Simulation summary

compound; case; method; computed smallest direct gap [eV]; measured
gallium(III) arsenide; biaxial ε∥ = +1.5%, (110) plane; LDA; 0.147; unstrained GaAs (F-43m): band gap = 1.42 eV (300 K)